Within r²SCAN+D3(BJ), MgSnBr6 in R-3 (-1.5% biaxial strain in the (0001) plane) is found to have a calculated minimum direct energy gap of 1.710 eV.
Within TASK, Cu2GaBTe4 in I-4 (-1% uniaxial strain along [100]) is found to have a calculated minimum direct energy gap of 1.530 eV.
Within GW (G₀W₀@PBE), Ba2SrO3 in P-3m1 is found to have a calculated minimum direct energy gap of 3.733 eV.
Within rVV10, AtCl3 in Cmc21 (remark: doubtful: it relaxed to a cell whose proportions differ from the given one's by over 8%) is found to have a calculated minimum direct energy gap of 1.102 eV.